Computed values

Formula, Case, Theory, Remark, "Solute binding energy relative to a substitutional site in bulk Ru, negative if bound [eV]"
tin at the (112̄1)[11̄00] symmetric tilt grain boundary in hcp ruthenium, "most open Ru substitutional site, solute coverage 1/0.84 nm⁻²", r²SCAN, this method missed its lab check, -0.52